Calculated properties

aqueous [GeF4(OH)2]²⁻, octahedral, singlet; B3LYP-D4/C-PCM with 12 explicit outer waters; mean bond length from Ge to F 1.863 Å; mean bond length from Ge to hydroxide 1.856 Å; number of hydrogen bonds donated to the outer waters 2; number of hydrogen bonds accepted from the outer waters 8
aqueous species GeF(OH)5²⁻, six-coordinate octahedral, total spin 0; B3LYP-D4/C-PCM with 12 explicit outer waters; mean bond length from Ge to F 1.903 Å; mean bond length from Ge to hydroxide 1.905 Å; number of hydrogen bonds donated to the outer waters 4; number of hydrogen bonds accepted from the outer waters 9